1. MgAl2Se4 [I-4]: DFT-PBE magnetic moment 0.00 μB/atom
2. VCoB [#62]: DFT (r2SCAN) largest atomic moment 0.30 μB, magnetisation 0.19 T, size of the spin polarisation at Fermi level 1 %, lead of parallel spins over the best other order 2 meV per magnetic atom